Computed values

compound & system & theory & remark & result \\
\hline
cluster of 2 W atoms on Si(110) terminated by a single H on each top Si atom & most stable isomer identified, with any surface reaction & r2SCAN+rVV10 & it reacts with the surface, and a lower structure may well be missing & closest W···W contact within the cluster 2.54 Å; distance to the nearest surface H atom 1.70 Å; net Bader charge of the cluster 1.01 e; total Hirshfeld spin moment of the cluster 0.0 Bohr magnetons; E$_{adh}$, frozen free-cluster reference (positive = bound) 7.43 eV \\
W_6/NH-TiN(111) (full NH layer on the next N sites) & lowest-energy 2D structure, lying flat & r2SCAN+rVV10 & an idealized termination & closest W···W contact within the cluster 2.26 Å; distance to the nearest surface N atom 2.00 Å; net Bader charge of the cluster 2.36 e; total Hirshfeld spin moment of the cluster 1.5 Bohr magnetons; E$_{adh}$, frozen free-cluster reference (positive = bound) 6.03 eV \\
4-atom W cluster on α-cristobalite SiO$_{2}$(101) with 4.9 Cl per 100 Å² & lowest-energy 2D structure, lying flat & r2SCAN+rVV10 & - & closest W···W contact within the cluster 2.29 Å; distance to the nearest surface Cl atom 2.62 Å; net Bader charge of the cluster 0.12 e; total Hirshfeld spin moment of the cluster 0.0 Bohr magnetons; E$_{adh}$, frozen free-cluster reference (positive = bound) 1.13 eV \\
Cu(111)-supported W4 cluster & most stable isomer not lying flat on the surface & r2SCAN+rVV10 & - & closest W···W contact within the cluster 2.43 Å; distance to the nearest surface Cu atom 2.50 Å; net Bader charge of the cluster 0.94 e; total Hirshfeld spin moment of the cluster 0.0 Bohr magnetons; E$_{adh}$, frozen free-cluster reference (positive = bound) 8.46 eV \\